formula  symmetry  system  functional  remark  computed VBM–CBM gap [eV]
W-Cr compound WCr₂  -  (001) thin film, about 13 Å thick  r2SCAN+SOC  doubtful  0.00
ordered ZrSiTe₀.₅S₀.₅  P4mm, no. 99  -  HSE06  -  0.00
ordered ZrIn₀.₅Al₀.₃₇₅Ga₀.₁₂₅  I4/mmm, no. 139  -  PBEsol  -  0.00
Fe-Co compound Fe₄Co₃  R3̄m, no. 166  -  HSEsol  -  0.00
cesium rhodium arsenide (CsRh₂As₂)  I4/mmm, no. 139  (101) facet, 7.7 Å film  r²SCAN  -  0.00
ZnTeMoO6  P21212  sheet, 2 layers  sX-LDA  -  4.02
barium lanthanum selenide (BaLa₂Se₃)  P3̄m1, no. 164  -  HSE06  -  0.00
TaPd2Cu  I4/mmm  -  mBEEF  -  0.00